DFT results

A vanadium-for-Zr substitution in baddeleyite (zirconium oxide) (charge -2, spin 3/2, about C1 symmetry, nucleus: V with 6 O at 2.05 to 2.30 Å, part of the defect and with the most spin) was studied in DD-PBE0 on HSE06 geometries (remark: not checked against measurements), where its C_Q(⁵¹V) equals 1.11 MHz.